First-principles data

formula  space group  system  method  remark  result
L-Mg$_{2}$NF  -  mobile electrons  r2SCAN+SOC  -  thermoelectric power at 300 K and a carrier density of 1e+18 cm⁻³ -343 uV/K; thermoelectric power at 300 K and a carrier density of 1e+19 cm⁻³ -160 uV/K; thermoelectric power at 300 K and a carrier density of 1e+20 cm⁻³ -45 uV/K
AgBi2Se3Cl  P21/m  holes  r2SCAN+SOC  The undoped crystal's own electrons and holes change the coefficient by 10 μV/K or more up to 10¹⁸ per cm³ at 600 K and up to 10¹⁹ at 900 K, and the second set's often at heavier doping and lower temperature too. Those values hang on the gap, and on giving electrons and holes the same relaxation time. r2SCAN usually makes a gap too narrow. HSE06 gives these bands a gap of 0.81 eV  thermoelectric power at 300 K and a carrier density of 1e+18 cm⁻³ 629 uV/K; thermoelectric power at 300 K and a carrier density of 1e+19 cm⁻³ 432 uV/K; thermoelectric power at 300 K and a carrier density of 1e+20 cm⁻³ 240 uV/K; thermoelectric power at 300 K and a carrier density of 1e+21 cm⁻³ 76 uV/K
RbNaMgP$_{2}$O$_{7}$  Cmc2$_{1}$  mobile electrons  HSE06+SOC  -  thermoelectric power at 300 K and a carrier density of 1e+18 cm⁻³ -418 uV/K; thermoelectric power at 300 K and a carrier density of 1e+19 cm⁻³ -226 uV/K; thermoelectric power at 300 K and a carrier density of 1e+20 cm⁻³ -75 uV/K
Sc$_{3}$GaO$_{6}$  Cmc2$_{1}$  holes  r2SCAN+SOC  -  thermoelectric power at 300 K and a carrier density of 1e+18 cm⁻³ 585 uV/K; thermoelectric power at 300 K and a carrier density of 1e+19 cm⁻³ 388 uV/K; thermoelectric power at 300 K and a carrier density of 1e+20 cm⁻³ 201 uV/K; thermoelectric power at 300 K and a carrier density of 1e+21 cm⁻³ 78 uV/K
Na$_{3}$SnSi$_{3}$O$_{9}$F  C2/m  holes  r2SCAN+SOC  The holes are so heavy that they may hop rather than move in bands, which the calculation assumes  thermoelectric power at 300 K and a carrier density of 1e+18 cm⁻³ 702 uV/K; thermoelectric power at 300 K and a carrier density of 1e+19 cm⁻³ 503 uV/K; thermoelectric power at 300 K and a carrier density of 1e+20 cm⁻³ 305 uV/K; thermoelectric power at 300 K and a carrier density of 1e+21 cm⁻³ 107 uV/K
Ca2TiSiO6  Fm-3m  holes  HSE06+SOC  -  thermoelectric power at 300 K and a carrier density of 1e+18 cm⁻³ 688 uV/K; thermoelectric power at 300 K and a carrier density of 1e+19 cm⁻³ 490 uV/K; thermoelectric power at 300 K and a carrier density of 1e+20 cm⁻³ 296 uV/K; thermoelectric power at 300 K and a carrier density of 1e+21 cm⁻³ 131 uV/K
Ag$_{2}$In$_{2}$SiSe$_{6}$  Cc  mobile electrons  HSE06+SOC  -  thermoelectric power at 300 K and a carrier density of 1e+18 cm⁻³ -272 uV/K; thermoelectric power at 300 K and a carrier density of 1e+19 cm⁻³ -106 uV/K; thermoelectric power at 300 K and a carrier density of 1e+20 cm⁻³ -30 uV/K
Bi$_{3}$SbS$_{6}$  P2$_{1}$/m  holes  HSE06+SOC  -  thermoelectric power at 300 K and a carrier density of 1e+18 cm⁻³ 603 uV/K; thermoelectric power at 300 K and a carrier density of 1e+19 cm⁻³ 405 uV/K; thermoelectric power at 300 K and a carrier density of 1e+20 cm⁻³ 216 uV/K; thermoelectric power at 300 K and a carrier density of 1e+21 cm⁻³ 70 uV/K
Cd$_{3}$BeS$_{4}$  I$\bar{4}$2m  holes  HSE06+SOC  -  thermoelectric power at 300 K and a carrier density of 1e+18 cm⁻³ 549 uV/K; thermoelectric power at 300 K and a carrier density of 1e+19 cm⁻³ 356 uV/K; thermoelectric power at 300 K and a carrier density of 1e+20 cm⁻³ 190 uV/K; thermoelectric power at 300 K and a carrier density of 1e+21 cm⁻³ 80 uV/K
chalcopyrite NaPN2  I-42d  electrons  r2SCAN+SOC  -  thermoelectric power at 300 K and a carrier density of 1e+18 cm⁻³ -484 uV/K; thermoelectric power at 300 K and a carrier density of 1e+19 cm⁻³ -289 uV/K; thermoelectric power at 300 K and a carrier density of 1e+20 cm⁻³ -116 uV/K; thermoelectric power at 300 K and a carrier density of 1e+21 cm⁻³ -31 uV/K
Mg$_{3}$Si$_{9}$B$_{36}$C  R3m  mobile electrons  r2SCAN+SOC  -  thermoelectric power at 300 K and a carrier density of 1e+18 cm⁻³ -483 uV/K; thermoelectric power at 300 K and a carrier density of 1e+19 cm⁻³ -288 uV/K; thermoelectric power at 300 K and a carrier density of 1e+20 cm⁻³ -117 uV/K; thermoelectric power at 300 K and a carrier density of 1e+21 cm⁻³ -30 uV/K
digallium pentatelluride (Ga$_{2}$Te$_{5}$)  I4/m  mobile electrons  HSE06+SOC  -  thermoelectric power at 300 K and a carrier density of 1e+18 cm⁻³ -441 uV/K; thermoelectric power at 300 K and a carrier density of 1e+19 cm⁻³ -252 uV/K; thermoelectric power at 300 K and a carrier density of 1e+20 cm⁻³ -110 uV/K; thermoelectric power at 300 K and a carrier density of 1e+21 cm⁻³ -52 uV/K
AlGeO$_{3}$  P$\bar{3}$1m  holes  r2SCAN+SOC  -  thermoelectric power at 300 K and a carrier density of 1e+18 cm⁻³ 495 uV/K; thermoelectric power at 300 K and a carrier density of 1e+19 cm⁻³ 300 uV/K; thermoelectric power at 300 K and a carrier density of 1e+20 cm⁻³ 129 uV/K; thermoelectric power at 300 K and a carrier density of 1e+21 cm⁻³ 63 uV/K
eta-Nb$_{3}$Cr$_{3}$C  -  mobile electrons  r2SCAN+SOC  The undoped crystal's own electrons and holes change the coefficient by 10 μV/K or more up to 10²¹ per cm³ at 300 K, up to 10²¹ at 600 K and up to 10²¹ at 900 K, and the second set's often at heavier doping and lower temperature too. Those values hang on the overlap, and on giving electrons and holes the same relaxation time. r2SCAN can close a real gap. HSE06 gives these bands no gap  thermoelectric power at 300 K and a carrier density of 1e+18 cm⁻³ -9 uV/K; thermoelectric power at 300 K and a carrier density of 1e+19 cm⁻³ -9 uV/K; thermoelectric power at 300 K and a carrier density of 1e+20 cm⁻³ -16 uV/K; thermoelectric power at 300 K and a carrier density of 1e+21 cm⁻³ -40 uV/K
ordered Ga$_{0.5}$Al$_{0.5}$BO$_{3}$  R$\bar{3}$  holes  HSE06+SOC  -  thermoelectric power at 300 K and a carrier density of 1e+18 cm⁻³ 678 uV/K; thermoelectric power at 300 K and a carrier density of 1e+19 cm⁻³ 480 uV/K; thermoelectric power at 300 K and a carrier density of 1e+20 cm⁻³ 286 uV/K; thermoelectric power at 300 K and a carrier density of 1e+21 cm⁻³ 126 uV/K
ordered Hg$_{0.4}$Cd$_{0.4}$Zn$_{0.2}$Te  I$\bar{4}$m2  mobile electrons  HSE06+SOC  -  thermoelectric power at 300 K and a carrier density of 1e+18 cm⁻³ -152 uV/K; thermoelectric power at 300 K and a carrier density of 1e+19 cm⁻³ -48 uV/K